First-principles data

Crystal; Space group; System; Functional; Remark; Result
monoclinic HfO2; P21/c; Lu on Hf's site next to Ta on Hf's site, charge +1, spin 1/2, about C1 symmetry, nucleus: O with 1 Ta at 1.91 Å, 1 Hf at 2.19 Å and 1 Lu at 2.20 Å, 2.85 Å from the atom with the most spin; r2SCAN on HSE06 geometries; in a test radical the isotropic part was over 25% off the all-electron value; "isotropic ¹⁷O hyperfine constant A_iso -7.59 MHz; anisotropic ¹⁷O hyperfine coupling constant b (A∥ = a + 2b) -6.30 MHz"
α-Al2O3; R-3c; Ni on Al's site, charge -2, spin 1/2, about C1 symmetry, nucleus: O with 3 Al at 1.77 to 1.87 Å and 1 Ni at 2.00 Å, 2.0 Å from the atom with the most spin; PBEsol on HSE06 geometries; -; "isotropic ¹⁷O hyperfine constant A_iso -7.27 MHz; anisotropic ¹⁷O hyperfine coupling constant b (A∥ = a + 2b) -2.80 MHz; ¹⁷O CQ 1.90 MHz; spin density integrated over the atom's Voronoi cell 0.009 electrons"
baddeleyite (zirconia); -; Mg_Zr–Hᵢ pair, charge 0, spin 1/2, about C1 symmetry, nucleus: O with 1 H at 1.74 Å, 2 Zr at 2.07 to 2.12 Å and 1 Mg at 2.11 Å, 2.7 Å from the atom with the most spin; HSE06; this charge is never the stable one; "isotropic ¹⁷O hyperfine constant A_iso -8.09 MHz; anisotropic ¹⁷O hyperfine coupling constant b (A∥ = a + 2b) -5.95 MHz; ¹⁷O CQ 0.95 MHz; electric field gradient asymmetry parameter 0.70; spin density integrated over the atom's Voronoi cell 0.033 electrons; PAW-sphere s spin population of the atom 0.001 electrons"